When an O atom (bonded to 2 Al at 1.72 to 1.74 Å with an angle of 119°; 3.1 Å from the defect's centre; 1.6 Å into the amorphous Al2O3 from the interface) at an O dangling bond (backed by two Al) (charge -1; 1.1 Å into the amorphous Al2O3 from the interface) in a stack of amorphous Al2O3/monolayer MoS2 stack is calculated with HSE06 ΔSCF on HSE06+D3(BJ) geometries (remark: atoms' shifts narrowly missed their lab check; one small model of the interface; includes a wider rearrangement of the stack), the O 1s CLS vs. mean BE inside defect-free a-Al2O3 is -2.02 eV.
When an O atom (bonded to 1 C at 1.34 Å and 1 Si at 1.64 Å with an angle of 139°; bonded to the added C; 1.3 Å into the amorphous SiO2 from the interface) at interstitial C (charge -1; spin moment 1 μB; 1.2 Å into the amorphous SiO2 from the interface) in a stack of SiO2 film on (1-100)-oriented 4H-SiC is calculated with r²SCAN ΔSCF on HSE06 geometries (remark: atoms' shifts narrowly missed their lab check; one small model of the interface; the mean of any spin-split line), the O 1s CLS vs. mean BE inside defect-free a-SiO2 is -0.80 eV.